DFT results

vdW-DF3-opt1 gives the (11-20) surface of LiNbO3-type MgTiO3 [R3c] (10.1 Å film) (remark: doubtful: it includes the strain energy of another functional's geometry) a γ_surf of 1.64 J m-2.
r²SCAN gives the (1 0 0) face of NaAgN2O4 [Fdd2, no. 43] (9.6 Å slab) (remark: doubtful: it includes the strain energy of another functional's geometry) a γ_surf of 0.18 J m-2.
PBEsol gives the (0 0 1) face of CaNi2In2 [C2/m, no. 12] (9.7 Å slab) a γ_surf of 1.18 J m-2.
HSE12s predicts that the (0 1 0) face of Au3Ag4 [Immm, no. 71] (8.2 Å slab) (remark: doubtful: it includes the strain energy of another functional's geometry) has a γ_surf of 0.89 J m-2.
r²SCAN predicts that the (1 1 0) face of FeCo3Ga2 [P4/mmm, no. 123] (4.0 Å slab) (remark: doubtful: it includes the strain energy of another functional's geometry) has a γ_surf of 1.81 J m-2.
BEEF-vdW predicts that the (1 1 0) face of AgCuIn2Bi2 [F222, no. 22] (4.8 Å slab) (remark: doubtful: it includes the strain energy of another functional's geometry) has a γ_surf of 0.31 J m-2.
HSE06 predicts that the (1 0 0) face of Ti3GaN [P4/mbm, no. 127] (5.7 Å slab) (remark: doubtful: it includes the strain energy of another functional's geometry) has a γ_surf of 2.26 J m-2.
SevenNet-l3i5 (machine-learned potential) gives the (11-20) face of NiBiTe [P3m1, no. 156] (16.0 Å slab) a γ_surf of 0.46 J m-2.
r²SCAN predicts that the (11-20) face of CsNaPH [P3m1, no. 156] (10.2 Å slab) has a γ_surf of 0.34 J m-2.
HSE06 predicts that the (10-10) face of LaRhIn [P-62m, no. 189] (13.1 Å slab) (remark: doubtful: it includes the strain energy of another functional's geometry) has a γ_surf of 1.03 J m-2.
PET-OMAD-S (machine-learned potential) predicts that the (100) surface of BaPd2InAl [P4/nmm] (6.8 Å film) has a γ_surf of 0.78 J m-2.
PBEsol predicts that the (0 1 0) face of HgZn2Te3 [Imm2, no. 44] (19.7 Å slab) has a γ_surf of 0.32 J m-2.
LDA gives the (110) surface of Cu4Si [I4/m] (11.9 Å film) a γ_surf of 2.47 J m-2.
HISS gives the (11-20) surface of ScPd2AgGa2 [P-3m1] (8.8 Å film) (remark: doubtful: it includes the strain energy of another functional's geometry) a γ_surf of 1.34 J m-2.
HSE06 predicts that the (0001) face of V2WMo2 [R-3m, no. 166] (13.3 Å slab) (remark: doubtful: it includes the strain energy of another functional's geometry) has a γ_surf of 3.31 J m-2.
PBEsol predicts that the (1 0 0) face of Fe4Pt2Pd3 [C2/m, no. 12] (4.0 Å slab) has a γ_surf of 2.32 J m-2.
SevenNet-l3i5+D3(BJ) (machine-learned potential) gives the (0 1 0) face of Cd3ZnS3Se [Cm, no. 8] (10.2 Å slab) a γ_surf of 0.47 J m-2.
r²SCAN gives the (110) surface of RhPt3 [P4/mmm] (7.8 Å film) a γ_surf of 2.16 J m-2.
LDA+U gives the (0 1 0) face of CaTi2WO8 [C2/m, no. 12] (9.6 Å slab) (remark: doubtful: it includes the strain energy of another functional's geometry) a γ_surf of 1.26 J m-2.
vdW-DF2 gives the (10-10) surface of BaCa3Pd [P63/mmc] (14.1 Å film) (remark: doubtful: it includes the strain energy of another functional's geometry) a γ_surf of 0.35 J m-2.
rev-vdW-DF2 gives the (001) surface of KLiCu2Cl4 [I222] (4.0 Å film) (remark: doubtful: it includes the strain energy of another functional's geometry) a γ_surf of 0.18 J m-2.
HISS gives the (100) surface of BaAu2GaAl [P4/nmm] (9.2 Å film) (remark: doubtful: it includes the strain energy of another functional's geometry) a γ_surf of 0.77 J m-2.
r²SCAN+SOC gives the (10-10) surface of RhAl2 [P-62m] (12.3 Å film) a γ_surf of 1.86 J m-2.
PBEsol predicts that the (11-20) surface of W4Mo3 [R3m] (6.7 Å film) has a γ_surf of 3.47 J m-2.
HSE06 gives the (1 0 1) face of Hf4AlP [P4/mcc, no. 124] (6.1 Å slab) (remark: doubtful: it includes the strain energy of another functional's geometry) a γ_surf of 2.07 J m-2.
PBEsol gives the (0 1 0) face of Hf2S3 [C2/m, no. 12] (15.9 Å slab) a γ_surf of 0.80 J m-2.
SevenNet-l3i5 (machine-learned potential) predicts that the (1 1 0) face of HfTi2C2N [I4mm, no. 107] (8.8 Å slab) has a γ_surf of 1.53 J m-2.
PBEsol predicts that the (11-20) face of TlO3Cl [R3m, no. 160] (11.9 Å slab) has a γ_surf of 0.12 J m-2.
r²SCAN gives the (10-10) face of PdNi2 [P-3m1, no. 164] (4.5 Å slab) a γ_surf of 1.92 J m-2.
HISS predicts that the (11-20) face of V2Ru3Ge2 [R3m, no. 160] (10.4 Å slab) (remark: doubtful: it includes the strain energy of another functional's geometry) has a γ_surf of 2.59 J m-2.
r²SCAN gives the (100) surface of LaAu6 [C2/c] (7.7 Å film) a γ_surf of 0.95 J m-2.
HSE06 predicts that the (0 1 0) face of Hf2NiGeSi [C2/m, no. 12] (7.7 Å slab) (remark: doubtful: it includes the strain energy of another functional's geometry) has a γ_surf of 2.43 J m-2.